DFT results

According to LAK with a full core hole on r2SCAN geometries, an O atom (neighbours Zn at 2.06 Å (which has 4 O), In at 2.07 Å (4 O), In at 2.09 Å (5 O)) in low-density non-crystalline InGaZnO4 (mass density 4.75 g/cm³) (quenched sample no. 4, free of defects, convolved with a 1 eV broadening function, energies calibrated on the observed peak of ZnO) (remark: such values missed their lab check; a learned potential made the glass) has an onset energy of the oxygen K-edge NEXAFS spectrum at the 0.25 Mb level of 530.28 eV, an O K-edge XAS centroid (528–548 eV) of 538.28 eV, a X-ray absorption peak energy Ep (O K edge, 1st of 3 peaks) of 532.4 eV, an O K-edge absorption peak energy (2nd of 3 peaks) of 541.4 eV and an O K-edge XANES peak position (peak 3 of 3) of 544.0 eV.